Computed values

At the r2SCAN level, Ba₅Fe₄La₂O₁₅Sr in Cc, No. 9 shows a mean field temperature of 353 K and a Curie Weiss temperature of -337 K. At the r2SCAN level, Ag₂Mg₃Sc₂ in C2/m, No. 12 shows a permittivity at 633 nm (ε1) of -7.0 and a permittivity at 633 nm (ε2) of 13. According to r2SCAN shifted to the HSE06 gap + spin-orbit coupling, CsAtF in I4/mmm has a refractive index at long wavelengths of 1.96, an electronic permittivity of 3.84, a refractive index at 589 nm of 2.13, a birefringence at long wavelengths of 0.586, a birefringence at 589 nm of 0.901 and an onset of direct absorption at 1 per μm of 2.20 eV. According to r2SCAN, B₂NiTi₂ in Cmmm, No. 65 has an elastic constant (C11) of 467 GPa, an elastic constant (C12) of 73.0 GPa, an elastic constant (C13) of 138 GPa, an elastic constant (C22) of 409 GPa, an elastic constant (C23) of 135 GPa and an elastic constant (C33) of 356 GPa. According to r2SCAN+rVV10, NbRbS₄Sr in P2₁/m, No. 11 has a nearest neighbours (Nb–S) of 2.27 Å, a nearest neighbours (Sr–S) of 3.02 Å and a nearest neighbours (Rb–S) of 3.35 Å. At the r2SCAN+rVV10 shifted to the HSE06 gap level, As₃Ba₆P in P2₁/c, No. 14 shows a computed onset above band gap of 0.33 eV, an onset of direct absorption at 10 per μm of 2.17 eV, a direct absorption at 589 nm of 8.4 per μm and an efficiency of an ideal solar cell 0.5 μm thick by direct absorption of 23.5 %. According to r2SCAN, GaS₂Sc in P6₃/mmc, No. 194 has a mean Bader basin volume (Sc) of 10.1 Å³, a mean Bader basin volume (Ga) of 20.9 Å³ and a mean Bader basin volume (S) of 26.5 Å³. At the r2SCAN+rVV10 level, C22H26F4I2N4O2 in P-1 shows an electrons per atom (filled shells, C 2p) of 2.7, a band centre from the valence band top (filled shells, C 2p) of -5.01 eV, an electrons per atom (filled shells, H 1s) of 0.7, a band centre from the valence band top (filled shells, H 1s) of -5.35 eV, an electrons per atom (filled shells, O 2p) of 4.7 and a band centre from the valence band top (filled shells, O 2p) of -2.94 eV. According to r2SCAN, F₂O₄Rb₅V in Amm2, No. 38 has a hole mass (along a) of 2.0 m_e. At the r2SCAN level, Ca₃LaZn₄ in P4/mmm, No. 123 shows a reflectance (450 nm) of 55 %, a reflectance (550 nm) of 65 %, a reflectance (633 nm) of 58 % and a reflectance (650 nm) of 57 %. According to r2SCAN, K₂O₈P₂Pa in P3̄, No. 147 has an electron mass (in the ab plane) of 7.2 m_e. According to r2SCAN, LiMgO₂Rb in C2/m, No. 12 has an electrons per atom (filled shells, Rb 4p) of 6.0, a band centre from the valence band top (filled shells, Rb 4p) of -10.02 eV, an electrons per atom (filled shells, O 2p) of 5.5 and a band centre from the valence band top (filled shells, O 2p) of -0.89 eV. According to r2SCAN, La₂Pt₂Y in P4/mbm, No. 127 has a reflectance (450 nm) of 43 %, a reflectance (550 nm) of 47 %, a reflectance (633 nm) of 58 % and a reflectance (650 nm) of 59 %. At the r2SCAN level, FePtSc₄ in C2/c, No. 15 shows a mean Bader charge (Sc) of 1.31 e, a mean Bader charge (Fe) of -2.25 e and a mean Bader charge (Pt) of -3.01 e. At the r2SCAN level, CuLa₆Pt₅ in P1̄, No. 2 shows a volume of 25 Å³ per atom. At the r2SCAN+rVV10 level, Fr3H2F in Immm shows a volume of 31 Å³ per atom. At the r2SCAN level, the 121Sb Mössbauer effect in Nb₅Sb₂Zn in I4/mcm, No. 140 shows an isomer shift against InSb (Sb) of 2.66 mm/s, a quadrupole coupling (Sb) of -5.91 mm/s, a field gradient Vzz (Sb) of 13.5 ×10²¹ V/m² and a field gradient's asymmetry (Sb) of 0.31. According to r2SCAN, Ge₁₀Li₈Pr₇ in Cmmm, No. 65 has a mean Bader charge (Li) of 0.84 e, a mean Bader charge (Pr) of 1.41 e and a mean Bader charge (Ge) of -1.66 e. According to r2SCAN+rVV10, Br₂IPbRb in P4/mbm, No. 127 has a band centre from the valence band top (filled shells, I 5p) of -2.05 eV, an electrons per atom (filled shells, Br 4p) of 5.5 and a band centre from the valence band top (filled shells, Br 4p) of -2.27 eV. At the r2SCAN+rVV10 level, HgCdTe2 in Cm shows a shear modulus of 13.4 GPa, a Young's modulus of 36.5 GPa, a Poisson ratio of 0.36, a density of 6.80 g/cm³, a hydrostatic bulk modulus of 43.0 GPa and a universal anisotropy index of 1.2. At the r2SCAN level, As₄Ca₂Pd₃Ti in P4̄m2, No. 115 shows a resistivity times mean free path along worst axis of 410 ×10⁻¹⁶ Ω m² and a spin polarisation of current of 4 %. According to r2SCAN, CaCoLa₂Y in P4/mmm, No. 123 has an interband ε2 (3 eV) of 10 and an interband ε2 (5 eV) of 3.4. At the r2SCAN level, LiN₄Ti₃ in Cmmm, No. 65 shows a plasma frequency of 4.73 eV, a rms Fermi velocity of 6.72 ×10⁵ m/s, a resistivity times mean free path of 14.9 ×10⁻¹⁶ Ω m², a lowest plasma frequency of 4.44 eV, a highest plasma frequency of 4.88 eV and a resistivity times mean free path along best axis of 14.2 ×10⁻¹⁶ Ω m². According to r2SCAN shifted to the HSE06 gap, Li2PtCl4 in P4/mmm has a refractive index at 589 nm (across c) of 1.97 and a refractive index at 589 nm (along c) of 1.81. At the r2SCAN level, double perovskite IrMgO₆Pr₂ shows a mean spins with what they induce (Ir) of 1 μB. At the r2SCAN level, CaIrPdSi₂ in I4̄m2, No. 119 shows an interband ε2 (3 eV) of 8.0 and an interband ε2 (5 eV) of 6.1. According to r2SCAN, Ru₃W in I4/mmm, No. 139 has a states at the Fermi level per eV per atom of its element (W 5d) of 0.51 and a states at the Fermi level per eV per atom of its element (Ru 4d) of 0.80. According to r2SCAN, Fe₂InPd₈ in C2/m, No. 12 has a field gradient Vzz (Fe) of -1.49 ×10²¹ V/m², a field gradient's asymmetry (Fe) of 0.47, a field gradient Vzz (In) of -5.09 ×10²¹ V/m², a field gradient's asymmetry (In) of 0.26, a quadrupole coupling size (In) of 95.0 MHz and a highest NQR line (In) of 15.7 MHz. At the r2SCAN+rVV10 level, BrCoS in Pmmn, No. 59 shows a hole mass (along b) of 0.10 m_e, a hole mass (along a) of 5.9 m_e and a hole mass (along c) of 7.2 m_e. According to r2SCAN, H₄I₂KN in I4₁/amd, No. 141 has a quadrupole coupling size (N) of 0.091 MHz, a highest NQR line (N) of 0.068 MHz, a field gradient Vzz (H) of 3.13 ×10²¹ V/m², a field gradient's asymmetry (H) of 0.02, a quadrupole coupling size (H) of 0.216 MHz and a highest NQR line (H) of 0.163 MHz. According to r2SCAN, D022-Ga₃Ti has a unscreened plasma energy of free electrons of 4.82 eV, a least unscreened plasma energy over polarisations of 4.49 eV, a lowest plasmon of 15.35 eV, a sunlight absorbed by an opaque piece of 46 %, a daylight through a 10 nm film of 15 % and a width of hyperbolic range of 0.00 eV. According to r2SCAN+U, O₁₂Pu₃Rb₅ in P6̄2m, No. 189 has an electrons per atom (filled shells, O 2p) of 4.6 and a band centre from the Fermi level (filled shells, O 2p) of -3.22 eV.